amorphous SiO2 with 4.1 OH per nm², reaction OH* + aniline → NHPh* + H2O, 1.45 nm² cell, gas at 10 Pa
functional: transition-state theory on HSE06-D3(BJ)//r2SCAN+rVV10
remark: r2SCAN+rVV10 missed its lab check on sticking probabilities; one patch of a glass that a learned potential made; the slab has a lower form
log10 of the net rate per site in s⁻¹, ignoring competing reactions (150 °C): -9.7
log10 of the net rate per site in s⁻¹, ignoring competing reactions (250 °C): -8.0
log10 of the net rate per site in s⁻¹, ignoring competing reactions (350 °C): -6.9
log10 of the net rate per site in s⁻¹, ignoring competing reactions (450 °C): -6.1